Within anisotropic Eliashberg theory in r2SCAN, Cs2Ag3 (P-3m1) (spin-orbit: if heavy) is found to have an anisotropic Eliashberg Tc (r2SCAN, with any spin-orbit correction) of 0.7 K.
Within anisotropic Eliashberg theory in r2SCAN, Li3BO (R-3m) (spin-orbit: if heavy) is found to have an anisotropic Eliashberg Tc (r2SCAN, with any spin-orbit correction) of 31.1 K.